[DFT (PBEsol)] PdCoMn2 in P4/mmm: heat of formation = 0.06 eV/atom
[r2SCAN+D3(BJ)] TaS2 in P42/mnm: heat of formation = -1.13 eV/atom [experiment: TaS2 (phase not stated): formation enthalpy = -84.6 kcal/mol, or -1.22 eV/atom (298 K)]
[MS-B86bl] C3H5AuClN in P21/m (remark: doubtful: it includes the strain energy of another functional's geometry): heat of formation = -0.06 eV/atom
[MS1] IrSc3O6 in R-3 (remark: doubtful: it includes the strain energy of another functional's geometry): heat of formation = -2.88 eV/atom
[r2SCAN meta-GGA] Ni5Co2Mn in Cmmm (remark: doubtful: it includes the strain energy of another functional's geometry): heat of formation = -0.05 eV/atom
[r2SCAN meta-GGA] Pt2ZnGa2 in P-3m1: heat of formation = -0.63 eV/atom
[PET-OMat-S (machine-learned potential)] IrCo3 in Imm2: heat of formation = 0.01 eV/atom
[MACE-MPA-0 (machine-learned potential)] Bi8O8Te3S in P4/mmm: heat of formation = -1.04 eV/atom